Simulation summary

crystal & system & functional & remark & result \\
\hline
Cl segregant at the Ta-terminated Mo(110)/WC-type TaN(0001) coincidence interface & A = 1.05 nm² per solute, coincidence lattice of 15:14 surface meshes, azimuthal rotation 0.4°, TaN strained by 1.4% and -0.7% & PBEsol & the same calculation in r2SCAN missed its lab check; an idealized interface, with no sites tried inside the TaN & ΔW$_{sep}$ per solute atom (Rice-Wang), solute on the Mo fracture surface, negative for embrittlement -5.33 eV \\
Ni segregant at the Ti-terminated Ru(0001)/TiN(111) coincidence interface & A = 1.01 nm² per solute, coincidence lattice of 16:13 surface meshes, azimuthal rotation 13.9°, TiN strained by 0.3% and 0.3% & PBEsol & the same calculation in r2SCAN missed its lab check; an idealized interface, with no sites tried inside the TiN; the conductor would break within itself first & Rice-Wang embrittlement energy per solute atom, signed negative for embrittlers and positive for cohesion enhancers, solute ending up on the TiN fracture surface 0.47 eV \\
theta-phase CuAl$_{2}$, (101)[010] symmetric tilt GB, S on Cu site & A = 0.92 nm² per solute & RPBE & not checked against measurements; a lower structure of the clean boundary exists & Rice-Wang change in work of separation per solute atom, solute at its most stable site on either fracture surface (negative if embrittling) -1.69 eV \\
bcc Mo symmetric tilt Σ9 (114)/[1$\bar{1}$0] GB with Cl solute & A = 0.84 nm² per solute & RPBE & only its sign in r2SCAN was checked against measurements & Rice-Wang change in work of separation per solute atom, solute at its most stable site on either fracture surface (negative if embrittling) -4.05 eV \\
Ag substituting for Al at the Σ5 (310)[001] symmetric tilt grain boundary in CsCl-type NiAl & one solute atom per 0.78 nm² & r2SCAN & not checked against measurements; the host has moments that may be an artifact & Rice-Wang embrittlement energy per solute atom, signed negative for embrittlers and positive for cohesion enhancers, solute not redistributed after cleavage 0.15 eV; work of separation with solute minus that without, per area (solute not moved to another surface site after cleavage) 0.03 J/m^2; surface binding energy of the solute with respect to a substitutional site in bulk NiAl, solute left in place on cleavage, negative for binding -0.56 eV \\
B at the Σ5 (310)[001] symmetric tilt grain boundary in fcc Ir & one solute atom per 0.94 nm² & PBEsol & only its sign in r2SCAN was checked against measurements & Rice-Wang embrittlement energy per solute atom, signed negative for embrittlers and positive for cohesion enhancers, solute not redistributed after cleavage -0.12 eV \\
Mo substituting for Co at the Σ11 (113)[1-10] symmetric tilt grain boundary in fluorite CoSi2 & one solute atom per 0.94 nm² & r2SCAN & not checked against measurements; the fracture surfaces are metastable; the host has moments that may be an artifact & Rice-Wang change in work of separation per solute atom, solute at its most stable site on either fracture surface (negative if embrittling) -0.37 eV; W$_{sep}$(segregated) − W$_{sep}$(clean), solute at the lowest-energy site on either fracture surface -0.06 J/m^2; ΔE$_{seg}$,surf vs substitutional site in bulk CoSi$_{2}$, most stable site on either fracture surface, negative if bound -2.12 eV \\
S at the Rh(111)/β-Si$_{3}$N$_{4}$(0001) coincidence interface & A = 1.56 nm² per solute, coincidence lattice of 25:3 surface meshes, azimuthal rotation 30°, Si$_{3}$N$_{4}$ strained by 2% and 2% & PBEsol & the same calculation in r2SCAN missed its lab check; an idealized interface, with no sites tried inside the Si3N4; includes a transfer of charge that parted faces wouldn't have & Rice-Wang embrittlement energy per solute atom, signed negative for embrittlers and positive for cohesion enhancers, solute ending up on the Si$_{3}$N$_{4}$ fracture surface 0.74 eV \\